At the PET-OMat-S (machine-learned potential) level, Sr₃Mg₂Ag₂Bi₄ (space group P3̄m1) ((0001) plane strained biaxially by +1.2%) shows an energy relative to the unstrained cell of 2.313 meV/atom and a mean in-plane stress, positive in tension of 0.944 GPa. At the HSE06 level, chalcopyrite CdSiAs₂ (under uniaxial strain of +2% in the [001] direction) shows a lattice constant a of 5.873 Å, a lattice constant c of 11.17 Å, a density of 5.006 g/cm³, a mean distance to the nearest neighbour of 2.439 Å, a shortest distance from As to its first shell of neighbours of 2.369 Å and a longest distance from As to its first shell of neighbours of 2.650 Å. When unstrained CdSiAs2 (chalcopyrite, I-42d) is measured, a = 5.884, c = 10.882 Å (298 K) and the density is 5.12 g/cm³ (X-ray density, X-ray diffraction). According to HSE06, RaCrS2 (space group P4/nmm) (no spin) has a theoretical band gap of 0.00 eV. According to r²SCAN, grumiplucite (HgBi₂S₄) (space group C2/m) has a formation energy of -0.41 eV/atom. According to vdW-DF-C09, HgZn₄As₃ (space group R3̄m) has a density of states within about 0.2 eV of the Fermi level of 0.269 states/eV per atom. At the MVS level, SnReS₂Se₂ (space group P3̄m1) shows a density of states within about 0.2 eV of the Fermi level of 0.132 states/eV per atom, a spin polarisation near the Fermi level of 29.83 % and a largest spin moment on one atom of 2.429 μB. At the PBEsol level, AuAl₂S₃I (space group Cm) shows a theoretical band gap of 1.22 eV. At the PET-OMat-S (machine-learned potential) level, LiCu4In (space group F-43m) shows a shear modulus (Hill average) of 30.06 GPa, a Young's modulus (Hill average) of 80.76 GPa, an elastic constant C11 of 116.8 GPa, an elastic constant C12 of 70.67 GPa, an elastic constant C44 of 35.91 GPa and a Poisson's ratio (Hill average) of 0.344. According to PBEsol, Cu₂ZnGeS₄ (space group Ama2) ((100) plane strained biaxially by +1.5%) has a density of states within about 0.4 eV of the Fermi level of 0.316 states/eV per atom, an energy relative to the unstrained cell of 2.108 meV/atom and a mean in-plane stress, positive in tension of 1.204 GPa. At the DD-r2SCANH level, Rb2PdF3Cl (space group Amm2) shows a theoretical band gap of 6.18 eV. According to LDA, Sc₄RuCo₃ (space group P4/mmm) (remark: doubtful: it includes the strain energy of another functional's geometry) has a formation energy of -0.46 eV/atom. According to GFN1-xTB (tight binding), In2B2Al3As7 (space group R3m) has a volume of 20.3 Å³/atom.